Computed values

DFT-r2SCAN predicts that ScGeO$_{3}$ (space group P$\bar{3}$1m, no. 162) has a V/N of 14.0 Å³ per atom.
DFT-r2SCAN gives Mn$_{2}$Ir (space group I4/mmm, no. 139) a maximum local moment m$_{max}$ of 3.71 Bohr magnetons, a magnetization of 0.00 T, a magnitude of the spin polarization at the Fermi level of 0.00 % and an energy change from FM to the most stable non-FM ordering of -416 meV per magnetic atom.